Computed values

crystal & system & method & remark & result \\
\hline
Ge in place of one Al atom 2.3 Å below the Al-terminated θ-CuAl2(001) surface & - & r²SCAN+rVV10 on rescaled rev-vdW-DF2 geometries & the same calculation in rev-vdW-DF2 missed its lab check on pure metals; reference state: not fully relaxed; reference state: run without spin, though it may be magnetic & seg. energy (ref. like site at depth 4.7 Å, negative favors this site) 0.06 eV \\
amorphous indium gallium zinc oxide with an atomic ratio of In:Ga:Zn = 1:3:2 & O atom (neighbours Ga at 1.85 Å (which has 4 O), Ga at 1.85 Å (4 O), Zn at 1.89 Å (3 O); 2.84 Å from the defect) at an O vacancy (charge 0; the missing O was bonded to 2 Ga and 1 Zn; nearest metals Ga at 1.5 Å, Ga at 1.8 Å, Zn at 2.7 Å, Ga at 3.4 Å and Zn at 3.5 Å) & r²SCAN & not checked against measurements; a learned potential made the glass; with the core hole its sign may differ & initial-state O 1s core-level shift (CLS) from the mean O binding energy in the defect-free film 0.55 eV; initial-state contribution to the O 1s binding energy shift, referenced to the same atom with no defect present 0.43 eV \\
gas-phase ion-pair formation e⁻ + WO2(NMe2) → WO2⁻ + NMe2⁺ + e⁻ & - & B2GP-PLYP-D3(BJ)//ωB97X-D3(BJ) & not checked against measurements; spin-contaminated; a ground state's spin is unsure; the ion is taken intact, though it has a lower isomer & Eth (thermochemical, 0 K) 11.29 eV \\
a-Si:H with 10 at.% H (H12Si108 model) & reaction Si-H + H2 → Si-H + H2 of one molecule with one Si-H bond, at one 1.5 Å bond picked for a low product, with the attacked Si bonded to 1 H and 3 Si, and the leaving H to 1 Si, before the molecule comes & r²SCAN+rVV10 & a learned potential made the glass & net charge on the attacked Si by Bader partitioning 0.57 e; net Bader charge on the departing H -0.63 e \\
w-GaN:Nd with Nd at 4.17% of cation sites & no applied stress, one quasirandom Ga46Nd2N48 supercell, single-domain homogeneous reversal by way of the h-BN-type structure & r²SCAN+rVV10 & not checked against measurements & ΔEsw (switching barrier) 464.8 meV per formula unit; energy difference between the reversed and initial states at fixed dopant positions 0.0 meV per formula unit; ½ΔP on switching, c-axis component 131.0 μC/cm2 \\
otherwise H-terminated 4H-SiC(11-20) & band of the Si-H stretch of SiH bonded to three C (mixed with the Si-H stretch of SiH3 bonded to C; the lower in wavenumber of 2 such; 2 modes per cell) at the reacting site after the step SiH4(g) → SiH3* + H* (at two bonded surface atoms (bare Si and bare C)), simulation cell of 1.1 nm² & PBEsol & not checked against measurements; the product may have lower forms & IR intensity per cell with the field normal to the surface 6.4 km/mol \\
C(CH2CH3)CH2CH2CH2CH ring adsorbed on Co(0001) & - & rev-vdW-DF2 & this method missed its lab check & binding energy to the surface (negative if bound) -1.12 eV; formation energy ΔEf with respect to gaseous CH4 and H2 4.76 eV \\
N dopant at the O site of amorphous In-Zn-O with cation ratio In:Zn = 1:1 & on the oxygen site formerly bound to zinc at 1.96 and 2.22 Å and to indium at 2.09 and 2.14 Å & HSE06 (relaxed in HSE06) & a learned potential made the glass; not checked against measurements, and a related check on crystals missed; one site in one model; includes a lasting rearrangement of the glass & (0/+1) donor level below the conduction band 0.32 eV; (-1/+1) transition level above the valence band 1.84 eV; (0/+1) donor level above the valence band 1.80 eV \\